r2SCAN run on uranium digermanide (UGe2) in Cmmm, No. 65 finished: formation energy per atom = -0.40 eV atom⁻¹; vs experimental value: formation enthalpy -20.9 kcal/mol (298 K)
HSE06 run on lanthanum yttriate (LaYO3) in Ibca, No. 73 finished: formation energy per atom = -3.59 eV atom⁻¹
r2SCAN+rVV10 run on In2Sr4N in I4_1/amd, No. 141 finished: formation energy per atom = -0.67 eV atom⁻¹
r2SCAN+rVV10 run on InAuZr in P-62m, No. 189 finished: formation energy per atom = -0.51 eV atom⁻¹
r2SCAN+U run on Ni8Co3GeP8O32 in P1, No. 1 finished: formation energy per atom = -1.98 eV atom⁻¹
r2SCAN run on dizirconium carbide (Zr2C) in R-3m, No. 166 finished: formation energy per atom = -0.72 eV atom⁻¹
r2SCAN+rVV10 run on orthorhombic beryllium silicon nitride finished: formation energy per atom = -1.46 eV atom⁻¹
r2SCAN+rVV10 run on AlIn2N3 in Imm2, No. 44 finished: formation energy per atom = -0.61 eV atom⁻¹